DFT results

crystal & symmetry & case & theory & calculated direct band gap [eV] \\
\hline
C$_{14}$H$_{12}$O$_{8}$S$_{4}$ & P-1 & (001)-plane biaxial strain: +2% & HSE06+D3 & 1.830 \\
Cd$_{3}$BeZn$_{2}$Se$_{6}$ & P3m1 & - & LMBJ & 2.095 \\